Simulation summary

According to DFT-PBEsol, TiIrZnGa (F-43m) has a theoretical lowest direct bandgap of 0.579 eV.
According to HSE06+D3(BJ), a 2D sheet of Hf4PtS10 (C2/m) (number of layers: 1) (remark: doubtful: the run may have ended in a false, metastable or unconverged electronic or spin state) has an EA of 4.76 eV.
At the r²SCANh level, Na5CuO2Te (P4/mmm) shows a theoretical largest spacing between adjacent energy levels near the Fermi level of 2.644 eV and a theoretical highest occupied to lowest unoccupied eigenvalue gap of 2.644 eV.
At the DD-RSH-CAM level, Va_{O}[0] (4-fold site) in Sr2HfPtO6 (C2/m) (simulation box of 30 atoms) shows a theoretical largest spacing between adjacent energy levels near the Fermi level of 4.195 eV and a theoretical highest occupied to lowest unoccupied eigenvalue gap of 4.195 eV.
According to DFT (r2SCAN), the Tl2PtCl4Br2 (101) surface (I4/mmm) (22.8-Å-thick slab) has an EA of 5.32 eV.
At the DFT (LDA) level, Ba2SiTe4 (Ama2) shows a theoretical band gap of 1.29 eV.
According to HSE12s, SrCu2B2O6 (I4/mcm) (remark: not the ground state) has a theoretical largest spacing between adjacent energy levels near the Fermi level of 4.794 eV, a theoretical highest occupied to lowest unoccupied eigenvalue gap of 4.794 eV and a highest spin moment of any atom of 0.798 μB.
According to hybrid DFT (HSE06), Zr2TeSe (Amm2) has a density of states N(E) averaged over approximately EF ± 0.4 eV of 0.315 states/eV per atom, a GH of 70.64 GPa, an aggregate Young's modulus Y (VRH) of 175.6 GPa, a frequency of the highest optical mode at Γ in the computed cell of 230.3 cm⁻¹, a Poisson's ratio νH in the Hill approximation of 0.243 and a polycrystalline longitudinal elastic wave velocity vl of 5.279 km s⁻¹.
According to hybrid DFT (HSE06), the HfNbCSn (10-10) surface (P6_3mc) (8.4-Å-thick slab) has a theoretical band gap of 0.00 eV.
According to DFT-PBEsol, the cerium gallate (100) surface (Pnma) (5.5-Å-thick slab) has an average nearest-neighbour interatomic distance of 2.004 angstrom, a z_max − z_min of the slab's atomic positions of 4.576 angstrom and a minimum distance between any two atoms of 1.890 angstrom.
At the MACE-MPA-0 (machine-learned potential) level, Va_{Ca}[0] in calcium indate (Cmcm) (28-atom supercell, referenced to the pure elements) shows a defect formation enthalpy ΔHf of 8.38 eV.
At the MVS level, Ta2Mo9 (P-1) shows a density of states N(E) averaged over approximately EF ± 0.4 eV of 0.485 states/eV per atom.
At the TM level, W substituting for V in Cs2AgVS4 (Fddd) (1 in 4) (remark: doubtful: it includes the strain energy of another functional's geometry) shows an energy of substitution of 1.87 eV.
At the DFT-PBEsol level, Ta5Pd (P-1) shows a density of states N(E) averaged over approximately EF ± 0.4 eV of 0.769 states/eV per atom, a GH of 70.41 GPa, an aggregate Young's modulus Y (VRH) of 190.5 GPa, a Poisson's ratio νH in the Hill approximation of 0.353, a polycrystalline longitudinal elastic wave velocity vl of 4.354 km s⁻¹ and a polycrystalline shear wave velocity of 2.077 km s⁻¹.
According to DFT-PBEsol, the (100) surface of PtNi3 (I4/mmm) (5.4 Å film) has a surface energy σ of 2.54 J m-2.
According to r²SCAN0, Ca3Mg5C16 (Fmmm) (remark: doubtful: it includes the strain energy of another functional's geometry) has a MgC2–CaC2 mixing energy (P42/mnm endmembers as reference) of 19.47 meV per atom.
According to optB88-vdW+U, Ba2UMnS2O4 (I4/mmm) has a highest spin moment of any atom of 4.542 μB.
At the HSEsol level, the GaAl2P3 (10-10) surface (P31m) (17.3-Å-thick slab) shows an EA of 3.71 eV.
At the DFT (r2SCAN) level, a neutral Pd-on-Sb antisite in Pd3Sb2S2 (I213) (28-atom cell, from the pure elements) (remark: doubtful: the cells may differ in a second way, such as a distortion that only some of them made, so their differences needn't come from the stated change) shows a defect formation enthalpy ΔHf of 0.59 eV.
At the MACE-MPA-0 (machine-learned potential) level, CrPd3 (Pm-3m) shows a V/N of 15.1 Å^3/atom.
According to EAM (force field), Au3Cu2 (C2/m) (remark: without LO-TO splitting) has a highest optical phonon frequency at Γ of 186 cm⁻¹.
According to DFT (r2SCAN), Pt_{Pd} (11-fold site) in Pd7SnGe2 (Fmmm) (on 1 of 21 sublattice sites) has a density of states N(E) averaged over approximately EF ± 0.4 eV of 0.319 states/eV per atom.
At the r²SCAN+rVV10 level, F_{O} in ferric oxide (R-3c) (with 16.7% fluorine) (remark: doubtful: the cells may be in different spin or electronic states, so their differences needn't come from the stated change) shows a M_tot per cell of 19 μB.
According to hybrid DFT (HSE06), CoCuC8N12 (Cmmm) (remark: not the ground state; doubtful: the run may have ended in a false, metastable or unconverged electronic or spin state) has a theoretical band gap of 0.00 eV.
At the hybrid DFT (HSE06) level, Zr_{Ti}[0] (site 1 of 3) in Zr2Ti3NbN6 (Pm) (24-atom supercell, referenced to the pure elements) (remark: doubtful: it includes the strain energy of another functional's geometry) shows a defect formation enthalpy ΔHf of -0.09 eV.
According to SevenNet-l3i5 (machine-learned potential), MnCuO2 (I4_122) (remark: doubtful: the cell and its end members may not have kept one structure) has a CuO–MnO mixing energy (P42/mmc endmembers as reference) of -61.09 meV per atom.
At the DFT-PBEsol level, In2PSb (P-3m1) shows a B0 of 66 GPa.
At the HSEsol level, a neutral Sc vacancy (site 2 of 4) in Sc3ZrO (Cm) (30-atom cell) shows a density of states N(E) averaged over approximately EF ± 0.4 eV of 0.702 states/eV per atom.
According to DFT (r2SCAN), Cu-site vanadium in 3R-LaCuO2 (on 1 of 8 sublattice sites) (remark: doubtful: differences from other cells or methods may come from unequal k-meshes, smearings or other settings) has a highest spin moment of any atom of 1.482 μB.
According to DFT (LDA), the (110) surface of CaMgYZn (F-43m) (7.8 Å film) has a theoretical band gap of 0.00 eV.
According to mTASK, a 2D sheet of WReSe4 (Pmmn) (number of layers: 1) has a work function Φ of 4.01 eV.
According to vdW-DF3-opt1, the MoCuAl4 (101) surface (P4/mmm) (16.9-Å-thick slab) has a work function Φ of 4.47 eV.